DFT results

Formula; Space group; System; Method; Remark; Electron effective mass [electron masses]
MgGeAsP; I212121; -; LAK; doubtful; 0.18
ordered In0.5Ga0.5S0.375Se0.625; Pm; -; LDA; -; 0.10
AlGaSe3; Cc; -; PBEsol; -; 0.16
Hf2GeSi3N8; Cm; -; LDA; -; 0.37
AgBaGeLiSe4; I-4; -; PBEsol; -; 0.40
ordered Mg0.5Cd0.25Zn0.25O; P4/mmm; -; PBE+U; doubtful: the gap is so narrow that the bands may be inverted; 0.20
MgZnSiO4; Imma; -; PBE+D3(BJ); -; 0.34
AlBP2; P-4m2; -; PBEsol; -; 0.43
BiI2S2Sb; Pmn2_1; nanosheet, 2 monolayers; PBE+D3; -; 0.26
ordered In0.6Al0.4P0.8Sb0.2; Cm; -; PBE; -; 0.09
BaO6SnSrZr; I-4; -; mBJ; -; 0.53
Cd4MgZn3Te8; I-4m2; -; RPBE; -; 0.08
ordered Mg2AsBr0.25Cl0.75; R-3m; -; PBE; -; 0.16
MgIn2Se4; R-3m; -; r²SCAN; -; 0.13
ordered GeS0.25Se0.25Te0.5; Pm; -; LDA; -; 0.21
tetragonal HfO2; -; -; PBEsol; doubtful: the result may have an error that comes from the set-up or the analysis; 0.84
SSeW; P-3m1; nanosheet, 1L nanosheet; r²SCAN; doubtful; 0.35
AlInO3; R3c; -; LAK; -; 0.32
Hf3N8Si3; R3; -; r²SCAN; -; 0.98
ordered AgAl0.5Ga0.5Te2; I-4; -; PBE; -; 0.07
ordered Sn0.0625Ge0.0625Si0.875; Cm; -; PBE; doubtful: the gap is so narrow that the bands may be inverted; 0.26
ordered Sn0.75Si0.125Ge0.125O2; Immm; -; LDA; -; 0.21
Na2TeO3; P-3; -; SCAN; -; 1.08
InGa3AlAs5; Imm2; -; PBEsol; -; 0.03
AlNbO8ScTa; P2; -; PBE; -; 2.49
AlO4ScZn; Imma; -; LDA; -; 0.39
Al2O6PbSn; R3; -; r²SCAN; -; 0.58
ordered KBr0.75Cl0.25; Im-3m; -; PBE; -; 0.36
AlGa2In3O12Zn3; Cm; -; PBE+D3; -; 0.20
KLaO6SnZr; I4/mmm; -; r2SCAN+D3(BJ)-ATM; doubtful; 3.39
CdO7Si2Sn; C2; -; PBE+D3(BJ); -; 0.36
ordered W0.5Mo0.5Te0.75S0.25Se; Pm; -; PBE+D3(BJ); -; 0.46